compound	case	functional	remark	result
the reaction MoI* + H* → Mo* + HI* on Si-terminated Mo5Si3(110)	-	RPBE//rev-vdW-DF2	the path's real top is probably higher; only an estimate, as no saddle converged; the top lies below the separated reactants or products	activation barrier from the separately adsorbed reactants 2.44 eV
HI* + O* → OH* + I* on Mo(110) (10.7 O/nm² precoverage)	A = 1.12 nm²	RPBE//rev-vdW-DF2	the layer has a lower arrangement that the search missed	activation barrier from the separately adsorbed reactants 0.99 eV; reverse activation barrier from the separately adsorbed products 1.96 eV; energy of the transition state less that on the clean surface, both relative to the gas 1.39 eV
reaction of adsorbed Ta(NH)I3 with adsorbed H to form adsorbed Ta(NH)I2 and HI on the N-terminated (10-11) surface of ε-TaN	-	optB88-vdW//rev-vdW-DF2	the same calculation in rev-vdW-DF2 missed its lab check; a pose with a barely broken bond is lower; the barrier may be far too high, as the path may not begin at the reactant's lowest pose	activation barrier from the separately adsorbed reactants 2.59 eV
reaction Ir(hfac)(a) + O(a) → Ir(CF3C(O)CC(CF3)O)(a) + OH(a) on Ir(100)	hfac: hexafluoroacetylacetonate	optB88-vdW//rev-vdW-DF2	the same calculation in rev-vdW-DF2 missed its lab check	activation barrier from the separately adsorbed reactants 1.08 eV
the reaction N2H4* + CH3O* → CH3OH* + NH2NH* on Hf/N-terminated HfN(100)	-	rev-vdW-DF2	this method missed its lab check; a lower minimum lies just before the saddle	activation barrier from the separately adsorbed reactants 0.67 eV
the reaction CH3CH* + O* → CH2CH* + OH* on Rh(100)	-	rev-vdW-DF2	this method missed its lab check; a lower path, on which other bonds change too, may exist	activation barrier from the separately adsorbed reactants 1.11 eV
Langmuir–Hinshelwood step Ni(tmeda)Cl2* + AlCl2* → Ni(tmeda)Cl* + AlCl3* on Al-terminated Ni2Al3(10-11)	tmeda: tetramethylethylenediamine	RPBE//rev-vdW-DF2	-	activation barrier from the separately adsorbed reactants 0.43 eV
cyclo[CH(O)CH2CH2CHCHCH2CH2CH](ads) + O(ads) → cyclo[C(O)CH2CH2CHCHCH2CH2CH](ads) + OH(ads) on Pt(111)	-	optB88-vdW//rev-vdW-DF2	the same calculation in rev-vdW-DF2 missed its lab check	activation barrier from the separately adsorbed reactants 1.46 eV